DFT results

Formula & Method & Remark & Result \\
\hline
substitutional point defect Br_N in an unsupported h-BN monolayer & DFT-HSE06 & a further charge may be stable & thermodynamically stable charge state with the Fermi level at mid-gap 0.00 e; largest stable q (signed) 1 e; lowest stable charge state -1 e \\
V_Mo–H_ad complex (V = vanadium) in free-standing ML 2H-MoSe2 & DFT-HSE06 & - & thermodynamically stable charge state with the Fermi level at mid-gap 0.00 e; largest stable q (signed) 0.00 e; lowest stable charge state -1 e \\
Ta on Mo's site beside O on S's site in free-standing monolayer 2H-MoS2 & rev-vdW-DF2 & - & thermodynamically stable charge state with the Fermi level at mid-gap -1 e \\
Be_Sn defect in a free-standing 1T-SnS2 monolayer & r2SCAN+rVV10 & - & thermodynamically stable charge state with the Fermi level at mid-gap 0.00 e \\
Zr atom at an interstitial site inside a suspended 1T-ZrSe2 monolayer & dielectric-dependent range-separated hybrid r2SCAN & a further charge may be stable & thermodynamically stable charge state with the Fermi level at mid-gap 2 e; largest stable q (signed) 2 e; lowest stable charge state 0.00 e \\
S-substitutional Pd in freestanding ML 2H-WS2 & r2SCAN+rVV10 & - & thermodynamically stable charge state with the Fermi level at mid-gap 0.00 e \\
Janus 2H MoSSe monolayer (no substrate) with substitutional P_Se & DFT-HSE06 & - & thermodynamically stable charge state with the Fermi level at mid-gap -1 e; largest stable q (signed) 0.00 e; lowest stable charge state -1 e \\
free-standing 2H-WSe2 ML with Fe at one W site and an H atom adsorbed beside it & dielectric-dependent range-separated hybrid r2SCAN & a charge is only barely stable & thermodynamically stable charge state with the Fermi level at mid-gap 0.00 e; largest stable q (signed) 1 e; lowest stable charge state -2 e \\
vanadium on Pt's site in free-standing monolayer 1T-PtSe2 & r2SCAN+rVV10 & - & thermodynamically stable charge state with the Fermi level at mid-gap 0.00 e \\
Sn adsorbed on free-standing single-layer GaS & dielectric-dependent range-separated hybrid r2SCAN & - & thermodynamically stable charge state with the Fermi level at mid-gap 1 e; largest stable q (signed) 2 e; lowest stable charge state -1 e \\
an adatom of Sn on free-standing monolayer 1T-SnSe2 & dielectric-dependent range-separated hybrid r2SCAN & - & thermodynamically stable charge state with the Fermi level at mid-gap 1 e; largest stable q (signed) 2 e; lowest stable charge state 0.00 e \\
Te vacancy filled by NO in a freestanding 2H-MoTe2 monolayer & DFT-HSE06 & - & thermodynamically stable charge state with the Fermi level at mid-gap 0.00 e; largest stable q (signed) 1 e; lowest stable charge state -1 e \\